Simulation summary

Crystal, Space group, Method, Average volume per atom [Å³ per atom]
SrAg2SnSe4, I222, r2SCAN+rVV10, 26.5
Sr3TbRhO6, R-3c, DFT (r2SCAN), 14.3